Computed values

Calculations on TS-1 of the aqueous oxidation of the Ga–P bond of Ga(OH)2(H2O)–PH2 (cluster representing GaP) by HO2⁻ (3 further explicit waters, etchant at 1 mol/L, multistep oxidation; at this point: P-O forms, O-O breaks and 2 H transfers) with ωB97M-V/SMD//B3LYP-D4 (remark: probably too high, as this functional overestimates saddles with a long O-O bond) yield a WBI of the Ga–P bond to the leaving group of 0.81, an IAO atomic charge at the Ga centre of 1.11 e and a net atomic charge of the leaving P from IAO population analysis of -0.08 e.
With ωB97M-V/SMD//B3LYP-D4, we obtain for INT-2 in the H2O2-driven aqueous oxidation of the Ga-P bond of Ga(OH)2(H2O)-PH2 representing GaP (4 further explicit waters, etchant at 1 mol/L, multistep oxidation; at this point: with the bond whole and a new group other than water on the metal) a WBI of the Ga–P bond to the leaving group of 0.46, an IAO atomic charge at the Ga centre of 1.19 e and a net atomic charge of the leaving P from IAO population analysis of 0.24 e.
With ωB97M-V/SMD//B3LYP-D4, we obtain for the first transition state in the aqueous oxidation of the Ga-P bond of Ga(OH)2(H2O)-PH2 (a cluster model of GaP) by H2O2 (3 further explicit waters, etchant at 1 mol/L, multistep oxidation; at this point: Ga-O forms and 2 H transfers) a WBI of the Ga–P bond to the leaving group of 0.93, an IAO atomic charge at the Ga centre of 1.06 e, a net atomic charge of the leaving P from IAO population analysis of -0.23 e and a Wiberg bond index (WBI) for the incipient Ga–O bond of 0.36.
Calculations on transition state 3 in the aqueous-phase Ga–P scission of the GaP model cluster Ga(OH)2(H2O)-PH2 by H3PO4 (1 further explicit water, etchant at 1 mol/L, a path on which the metal first binds the new group; at this point: Ga-P breaks) with ωB97M-V/SMD//B3LYP-D4 yield a WBI of the Ga–P bond to the leaving group of 0.17, an IAO atomic charge at the Ga centre of 1.34 e and a net atomic charge of the leaving P from IAO population analysis of 0.11 e.
Calculations on the second transition state in the aqueous cleavage of the Ga-P bond of Ga(OH)2(H2O)-PH2 (a cluster model of GaP) by water (6 further explicit waters, in pure water, hydrolysis; at this point: Ga-P breaks) with ωB97M-V/SMD//B3LYP-D4 yield a WBI of the Ga–P bond to the leaving group of 0.26 and a net atomic charge of the leaving P from IAO population analysis of 0.15 e.
Calculations on the second transition state in the aqueous oxidation of the Ga-P bond of Ga(OH)2(H2O)-PH2 (a cluster model of GaP) by H2O2 with H3O⁺ (3 further explicit waters, etchant at 1 mol/L, its parts already together, multistep oxidation; at this point: Ga-O forms and 2 H transfers) with ωB97M-V/SMD//B3LYP-D4 yield a WBI of the Ga–P bond to the leaving group of 0.50, an IAO atomic charge at the Ga centre of 1.21 e, a net atomic charge of the leaving P from IAO population analysis of 0.26 e and a Wiberg bond index (WBI) for the incipient Ga–O bond of 0.37.